When a neutral platinum-on-ruthenium antisite in TaRuPt₂ [P4/mmm, no. 123] (32-atom cell, chemical potentials of the pure elements) is calculated with GGA-PBEsol, the formation energy is -0.30 eV.
When C substituting for As (site 1 of 2) in Nb4AsP3 [Cm] (1 in 4) is calculated with GGA-PBEsol, the substitution energy is 2.08 eV.
When a neutral H interstitial in BaIrSbO6 [P312] (27-atom cell, from the pure elements) is calculated with r²SCAN, the formation energy is -0.60 eV.
We ran DFT-LDA on Mn₄FeRu₃Ni₄Ga₄ [P4̄3m, no. 215] and found that its net magnetic moment is 0.97 μB per atom.
When V substituting for Ta in TaCo2 [Fd-3m] (1 in 8) is calculated with GGA-PBEsol, the density of states within about 0.4 eV of the Fermi level is 1.437 states/eV per atom, the spin polarisation near the Fermi level is -8.74 %, the net spin moment of the cell is 5.316 μB and the largest spin moment on one atom is 0.426 μB.
We ran r²SCAN on the (100) surface of V5Sn [Cmmm] (6.5 Å film) and found that its mean distance to the nearest neighbour is 2.586 Å, its distance between the film's outermost nuclei is 4.660 Å and its shortest distance between two atoms is 2.527 Å.
When nitrogen substituting for phosphorus (5-fold site) in MoP₂ (molybdenum diphosphide) [Cmc2₁, no. 36] (substitution level 1/24) is calculated with HSE, the density of states within about 0.4 eV of the Fermi level is 0.129 states/eV per atom.
When a neutral Ga-on-Sb antisite (site 3 of 6) in Ga5AlSb6 [Pm] (24-atom cell, from the pure elements) is calculated with r²SCAN+SOC (remark: doubtful: it includes the strain energy of another functional's geometry), the formation energy is 1.51 eV.
We ran MACE-MPA-0 (machine-learned potential) on ordered K₂.₅Li₀.₅As [R3̄m, no. 166] and found that its bulk modulus is 15 GPa.
When zinc substituting for cobalt in B2 cobalt aluminide (substitution level 1/16) is calculated with LAK, the density of states within about 0.4 eV of the Fermi level is 0.406 states/eV per atom.
When a neutral S vacancy (site 5 of 5) in Nb2W2S5Se3 [Cm] (24-atom cell) is calculated with HSEsol+SOC (remark: doubtful: the average over energy may be far from the value at the Fermi level itself, and can even change the other way), the density of states within about 0.4 eV of the Fermi level is 0.152 states/eV per atom.
When the (010) surface plane of ScInAlN₃ [C2/c, no. 15] (14.0 Å thick) is calculated with r²SCAN, the ionization potential is 4.80 eV.
When Na2YScSe4 [P2/m] is calculated with PET-OMAD-S (machine-learned potential), the formation energy is -1.65 eV per atom.
When a neutral gallium-on-indium antisite (site 1 of 4) in ordered In₀.₈Ga₀.₂As [Cm, no. 8] (30-atom cell, chemical potentials of the pure elements) is calculated with r²SCAN, the formation energy is -0.06 eV.
When the (010) surface of SrCaAuAl [Amm2] (6.5 Å film) is calculated with r²SCAN+SOC (remark: doubtful), the density of states within about 0.2 eV of the Fermi level is 0.859 states/eV per atom.
We ran GGA-PBEsol on ScHfN [P3m1, no. 156] and found that its formation energy is -1.33 eV per atom.